Calculated properties

Formula; Space group; Functional; dip position in the reflection spectrum [nm]; Reflectance at the local minimum of the reflection spectrum [%]
orthorhombic Hf1 Pt1 Zn2; Cmcm, no. 63; DFT (r2SCAN); 570; 49
Pd2InBi; P4/mmm; DFT (r2SCAN); 690; 55
tetragonal Al2 Fe1 Ir2 Mn1 Ti2; P-4m2, no. 115; DFT (r2SCAN); 490; 44
orthorhombic Ga2 Hf3 Zn2; Immm, no. 71; DFT (r2SCAN); 390; 40
tetragonal Co3 Ga1 Sc4; P4/mmm, no. 123; DFT (r2SCAN); 690; 39
monoclinic Pd1 S4 Ti2; C2/m, no. 12; DFT (r2SCAN); 480; 31
rhombohedral ordered ScMg0.5Zn0.5Pt2; R-3m, no. 166; DFT (r2SCAN); 400; 31
orthorhombic Al1 Rh6 Sc5; Immm, no. 71; DFT (r2SCAN); 430; 31
cubic Ge6 Os7 Tm4; Im-3m, no. 229; DFT (r2SCAN); 420; 40
TiRuPtGa; I-4m2; DFT (r2SCAN); 740; 50
hexagonal Cl3 Hf1; P63/mcm, no. 193; r2SCAN+rVV10; 430; 8
monoclinic Ca5 Pt2 Sn5; C2/m, no. 12; DFT (r2SCAN); 620; 38